orthorhombic intermetallic NbTiMo2 (Imm2) by PET-OMAD-S (machine-learned potential) -> lowest optical phonon at the zone centre (negative if imaginary) 172.0 cm⁻¹
monoclinic Ga3SeS (P2/m) by LDA -> volume 19.0 Å³/atom